We ran r2SCAN on the (C_O–La_Hf) defect complex in m-hafnium oxide (on the O site with 3 Hf neighbours at a mean 2.08 Å, net spin 2 μB at charge +1 and 1 μB at charge 0, in a metastable form at charge 0) (remark: it has rearranged away from the named sites; one charge is never the lowest (negative U); such barriers missed their lab check, and real ones can be far lower) and found that its height of the crossing point above the initial-state minimum in the configuration coordinate diagram, electron capture at q = +1 is 0.63 eV and its Marcus barrier height for electron trapping at the defect with charge +1 is 0.33 eV. When the Cd_Ga defect in monoclinic gallium oxide (on the Ga site with 6 O neighbours at a mean 2.00 Å, net spin 1 μB at charge 0 and 0 μB at charge -1) is calculated with r2SCAN (remark: the host also self-traps holes; from an extrapolated curve; such barriers missed their lab check, and real ones can be far lower), the classical hole trapping barrier from configuration-coordinate potential energy curves, defect charge -1 before capture is 0.00 eV and the Marcus barrier for hole capture in charge state -1 is 0.00 eV.